Calculated properties

compound, case, method, result
gas-phase abstraction from SiHCl₃ by atomic bromine to form SiCl₃ and HBr, -, ωB97X-D3(BJ), first reactant's reacting Si–H bond length 1.47 Å; Mayer bond order in reactant 1 of the Si–H bond involved in the reaction 0.94; Hirshfeld charge of Si in the first reactant 0.35 e
gas-phase protolysis SiH(N(CH3)2)3 + HCOOH → Si(N(CH3)2)3(OCHO) + H2, -, ωB97X-D3(BJ), first reactant's reacting Si–H bond length 1.49 Å; Mayer bond order in reactant 1 of the Si–H bond involved in the reaction 0.97; Hirshfeld charge of Si in the first reactant 0.41 e; length of the reacting H–O bond in the second reactant 0.97 Å; Mayer bond order of the second reactant's reacting hydrogen–oxygen bond 0.95
gas-phase ligand exchange between SiH₂(CH₃)(N(CH₃)₂) and Al(CH₃)₃ to give SiH(CH₃)₂(N(CH₃)₂) and AlH(CH₃)₂, -, ωB97X-D3(BJ), first reactant's reacting Si–H bond length 1.49 Å; Mayer bond order in reactant 1 of the Si–H bond involved in the reaction 0.95; Hirshfeld charge of Si in the first reactant 0.36 e; length of the reacting Al–C bond in the second reactant 1.96 Å; Mayer bond order of the second reactant's reacting aluminum–carbon bond 1.05; Al Hirshfeld charge (reactant 2) 0.59 e
pre-reactive complex for gas-phase ligand exchange between SiHCl₂CH₃ and Al(CH₃)₃ to form SiCl₂(CH₃)₂ and AlH(CH₃)₂, singlet, ωB97X-D3(BJ), distance between the Si and H atoms whose bond is broken in the reaction 1.47 Å; MBO of the Si–H bond that breaks in the reaction 0.94; distance between the Al and C atoms whose bond is broken in the reaction 1.97 Å; MBO of the Al–C bond that breaks in the reaction 1.02; Si–C distance (bond formed in the reaction) 3.60 Å; Mayer bond order of the new Si–C bond made by the reaction 0.02